DFT (r2SCAN) gives an extra Zn atom in fluorosilicate glass (SiOF) with 7% F (charge +1, mean over cells' lowest sites) (remark: this method missed its lab check; the glass is a bond-switching model) a separation of the zinc atom from its closest neighbor of 2.18 Å.
DFT (r2SCAN) gives an additional zinc atom in the amorphous SiO2 matrix (in the 0 charge state, mean over the most stable site of each cell) (remark: this method missed its lab check; a learned potential made the glass) a separation of the zinc atom from its closest neighbor of 3.38 Å.